First-principles data

DD-PBE0 on HSE06 geometries gives the complex formed by fluorine incorporated on the oxygen sublattice and germanium incorporated on the zirconium sublattice in monoclinic zirconium oxide (charge 0, spin 1/2, on the O site with 3 Zr at a mean 2.09 Å, about C1 symmetry, nucleus: O with 1 Ge at 1.92 Å and 2 Zr at 2.09 to 2.11 Å, 1.92 Å from the atom with the most spin) (remark: this charge is never the stable one) a Fermi contact hyperfine coupling a_iso of ¹⁷O of -36.2 MHz, an axial component of the ¹⁷O hyperfine tensor, (A∥ − A_iso)/2 of -13.2 MHz, a quadrupolar coupling constant χ of oxygen-17 of -3.06 MHz and a N↑ − N↓ in the atom's Voronoi cell of 0.081 electrons.
RPBE//rev-vdW-DF2 predicts that CH3N(CH)CHCH/CoSi2(110) with mixed Co/Si termination (remark: the same calculation in rev-vdW-DF2 missed its lab check) has a formation energy referenced to gas-phase CH4, NH3 and H2 of 5.38 eV.
B3LYP-D4/C-PCM with no outer waters gives Pt(C2O4)(OH)(H2O)⁻ (aq) (square planar, singlet, ligand bound by 2 carboxyl O; ligand, in any protonation state: oxalate) an internuclear distance between the most positively charged H and the O bonded to it of 0.974 Å, a vibrational zero-point energy of 171.0 kJ mol⁻¹ and a platinum coordination number (CN) of 4.
optB86b-vdW gives 4-layer GaS with AbbA CaaC AccA CaaC stacking (sites lettered from the bottom, anions in capitals) (remark: not checked against measurements) a cell parameter a (kept at the isolated-layer value) of 3.592 Å, a change in electrostatic potential from the bottom vacuum to the top vacuum of 14.3 mV and an out-of-plane 2D polarisation (positive upwards) of 0.127 pC/m.